First-principles data

* Ba$_{2}$HfSe$_{2}$S$_{2}$ (space group I4/mmm, tetragonal): rev-vdW-DF2 heat of formation -1.99 eV per atom
* BaLaZnTaO$_{6}$ (space group Pc, monoclinic): DFT-HSE06 net magnetization 0.00 μ_B/atom
* Sn$_{2}$IrO$_{6}$ (space group Cmmm, orthorhombic): DFT-r2SCAN atomic volume 11.6 A^3/atom
* ThPdSn (space group Pnma, orthorhombic): DFT-r2SCAN (remark: the magnetic order is undecided) max. atomic moment 0.07 μ_B, magnetic polarization J 0.03 T, unsigned degree of spin polarisation at E$_{F}$ 41 %